Simulation summary

formula; space group; theory; result; lab value
orthorhombic YRhZnSi; Pnnm; r²SCAN; "theoretical density 6.72 g/cm³; decomposition energy (negative if stable) 127 meV per atom; E_coh 4.71 eV/atom; density of states at the Fermi level 0.50 per eV per atom"; -
rhombohedral Y3TiO6; R-3; r2SCAN+U; "theoretical density 4.93 g/cm³; decomposition energy (negative if stable) 9 meV per atom"; -
K2AgO(NO3); Pca21; r²SCAN; "theoretical density 3.24 g/cm³; decomposition energy (negative if stable) 65 meV per atom; E_coh 3.50 eV/atom"; -
cubic NiO; -; r2SCAN+U; "theoretical density 6.78 g/cm³; decomposition energy (negative if stable) -93 meV per atom"; density 6.8 g/cm³ (crystallised)
monoclinic SbSe3; P21/m; r2SCAN+rVV10; "theoretical density 5.41 g/cm³; decomposition energy (negative if stable) 108 meV per atom; E_coh 2.80 eV/atom"; -
RuIrO5; Cc; r2SCAN+rVV10; "theoretical density 8.47 g/cm³; decomposition energy (negative if stable) 41 meV per atom; E_coh 5.01 eV/atom; density of states at the Fermi level 0.51 per eV per atom"; -
monoclinic ZnGa2SiN4; Pc; r²SCAN; "theoretical density 5.55 g/cm³; decomposition energy (negative if stable) 9 meV per atom; E_coh 4.67 eV/atom"; -
trigonal CoGa2Se3; P-3m1; r2SCAN+rVV10; "theoretical density 5.17 g/cm³; decomposition energy (negative if stable) 63 meV per atom; E_coh 3.71 eV/atom"; -
triclinic MgFe2Si4O12; P-1; r2SCAN+U+rVV10; "theoretical density 3.29 g/cm³; decomposition energy (negative if stable) 50 meV per atom"; -
CoSbF6; P-1; r2SCAN+U+rVV10; "theoretical density 4.64 g/cm³; decomposition energy (negative if stable) 43 meV per atom"; -
cubic TaRe2Si; Fm-3m; r²SCAN; "theoretical density 16.40 g/cm³; E_coh 7.19 eV/atom; density of states at the Fermi level 0.377 per eV per atom"; -
SrPtAs2O5; Pnma; r2SCAN+rVV10; "theoretical density 6.30 g/cm³; decomposition energy (negative if stable) 30 meV per atom; E_coh 4.94 eV/atom"; -
rhombohedral Sc2Te3; R-3c; r²SCAN; "theoretical density 5.14 g/cm³; decomposition energy (negative if stable) 36 meV per atom; E_coh 4.38 eV/atom"; "Sc2Te3 (Sc2Te3 type, rhombohedral, R-3m): density 5.26 g/cm³ (298 K); Sc2Te3 (phase not stated): cohesive energy 4.38 eV per atom (heats of formation)"
orthorhombic Ga3Ge2; Cmmm; r²SCAN; "theoretical density 5.79 g/cm³; decomposition energy (negative if stable) 194 meV per atom; E_coh 3.06 eV/atom; density of states at the Fermi level 0.28 per eV per atom"; -
monoclinic Ni5FeTe4; Pc; r²SCAN; "theoretical density 7.68 g/cm³; decomposition energy (negative if stable) 200 meV per atom; E_coh 3.69 eV/atom; density of states at the Fermi level 0.66 per eV per atom"; -
TiTa2AgZnSn2Ge; C2; r²SCAN; "theoretical density 10.03 g/cm³; decomposition energy (negative if stable) 109 meV per atom; E_coh 4.57 eV/atom; density of states at the Fermi level 0.40 per eV per atom"; -
monoclinic Tl2HgCd3Te5; Pm; r2SCAN+rVV10; "theoretical density 7.03 g/cm³; decomposition energy (negative if stable) 27 meV per atom; E_coh 2.38 eV/atom"; -
tetragonal Pb2TiO4; P4/nmm; r2SCAN+rVV10; "theoretical density 7.40 g/cm³; decomposition energy (negative if stable) 243 meV per atom; E_coh 5.20 eV/atom; density of states at the Fermi level 0.30 per eV per atom"; -
Ga5Al3As8; P-4; r²SCAN; "theoretical density 4.68 g/cm³; decomposition energy (negative if stable) 3 meV per atom; E_coh 3.51 eV/atom"; -
Th2HfO6; P21/c; r²SCAN; "theoretical density 9.78 g/cm³; decomposition energy (negative if stable) 51 meV per atom; E_coh 7.93 eV/atom"; -
CrMnAsF; P21/m; r2SCAN+rVV10; "theoretical density 5.94 g/cm³; decomposition energy (negative if stable) 71 meV per atom; E_coh 4.03 eV/atom; density of states at the Fermi level 0.30 per eV per atom"; -
Mo4O5; I41/amd; r²SCAN; "theoretical density 7.27 g/cm³; decomposition energy (negative if stable) 48 meV per atom; E_coh 5.79 eV/atom; density of states at the Fermi level 0.11 per eV per atom"; -
trigonal HfRu2Se6; P3m1; r2SCAN+rVV10; "theoretical density 7.23 g/cm³; decomposition energy (negative if stable) 158 meV per atom; E_coh 4.75 eV/atom"; -
tetragonal Zn2OTe; P41212; r2SCAN+rVV10; "theoretical density 6.03 g/cm³; decomposition energy (negative if stable) 198 meV per atom; E_coh 3.08 eV/atom"; -
ScIrSi; Pnma; r²SCAN; "theoretical density 9.23 g/cm³; decomposition energy (negative if stable) -116 meV per atom; E_coh 6.51 eV/atom; density of states at the Fermi level 0.26 per eV per atom"; -
monoclinic Cu2PdGeO5; P2/m; r²SCAN; "theoretical density 6.71 g/cm³; decomposition energy (negative if stable) 66 meV per atom; E_coh 4.36 eV/atom; density of states at the Fermi level 0.14 per eV per atom"; -
triclinic Sc2TaS5; P-1; r2SCAN+rVV10; "theoretical density 4.32 g/cm³; decomposition energy (negative if stable) 85 meV per atom; E_coh 5.77 eV/atom; density of states at the Fermi level 0.26 per eV per atom"; -
tetragonal LiBe2AlO4; I-4; r²SCAN; "theoretical density 2.96 g/cm³; decomposition energy (negative if stable) 72 meV per atom; E_coh 5.92 eV/atom"; -
monoclinic Ag2TiSnO6; P2; r2SCAN+rVV10; "theoretical density 6.43 g/cm³; decomposition energy (negative if stable) 26 meV per atom; E_coh 4.83 eV/atom; density of states at the Fermi level 0.21 per eV per atom"; -
Ti2MoAs5; Cm; r2SCAN+rVV10; "theoretical density 6.72 g/cm³; decomposition energy (negative if stable) 100 meV per atom; E_coh 4.46 eV/atom; density of states at the Fermi level 0.11 per eV per atom"; -
rhombohedral Tc2Be17; R-3m; r²SCAN; "theoretical density 3.66 g/cm³; decomposition energy (negative if stable) 11 meV per atom; E_coh 4.22 eV/atom; density of states at the Fermi level 0.24 per eV per atom"; -
Cs3FeI2Br3F; Pc; r2SCAN+U; "theoretical density 4.02 g/cm³; decomposition energy (negative if stable) 72 meV per atom"; -